Computed values

crystal & space group & system & method & remark & result & lab value \\
\hline
Ru2CoNi & Pmmm & (110) surface, 4.2 Å film & PBEsol & - & work function 5.24 eV & - \\
Pb$_2$K & Fd-3m & - & LDA & - & formation enthalpy -0.22 eV atom⁻¹ & - \\
zincblende GaP & - & (110)-oriented surface, t$_{film}$ = 15.6 Å & r2SCAN+rVV10 & - & calculated direct gap E$_g$,dir 1.965 eV & bulk GaP (F-43m): smallest direct gap 2.74 eV \\
VLi$_2$O$_2$F & C2/m & (110)-oriented surface, t$_{film}$ = 7.9 Å & LDA & - & ionization energy 3.50 eV & - \\
NiSi & Pmmn & neutral Si vacancy, 32-atom cell & r2SCAN & - & electronic density of states near the Fermi level (within about 0.4 eV) 0.209 states/eV per atom & - \\
Ta4BC & I422 & - & optB88-vdW & doubtful: it includes the strain energy of another functional's geometry & formation energy referenced to the I4/mcm phases of Ta$_2$B and Ta$_2$C 0.277 meV/atom & - \\
CeO$_2$ & I4$_1$/amd & neutral Ce vacancy, simulation box of 30 atoms & PBE0 & - & calculated widest gap in the density of states around E$_F$ 2.792 eV; calculated gap between the highest occupied and lowest unoccupied levels 1.365 eV; largest atomic spin magnetic moment 0.547 μB & undoped CeO2 (cubic, Fm-3m): band gap 3.2 eV \\
InGa$_2$SbBi$_2$ & P3m1 & Si substitutional on Ga (next to 4 Bi), substitution level 1/8 & LDA & - & electronic density of states near the Fermi level (within about 0.4 eV) 0.147 states/eV per atom & - \\
ordered Si$_{0.5}$Ge$_{0.5}$ & C2/c & neutral Ge vacancy, 64-atom host supercell, Si-rich regime & optB88-vdW & doubtful: it includes the strain energy of another functional's geometry & defect formation energy 2.52 eV & - \\
Al$_4$NiTi & Amm2 & (010)-oriented surface, t$_{film}$ = 5.9 Å & PBEsol & - & surface energy per unit area 1.70 J/m2 & - \\
ordered Hf$_{0.5}$Ti$_{0.5}$O$_2$ & Pc & (010)-oriented surface, t$_{film}$ = 15.8 Å & HSE06 & doubtful: the cells may differ in a second way, such as a distortion that only some of them made, so their differences needn't come from the stated change & calculated direct gap E$_g$,dir 5.043 eV & - \\
HfPtSi2 & Pmc21 & - & MACE-MPA-0 (machine-learned potential) & doubtful: it relaxed to a cell whose proportions differ from the given one's by over 8% & softest optical mode frequency at q = 0 (negative if unstable) 53.10 1/cm & - \\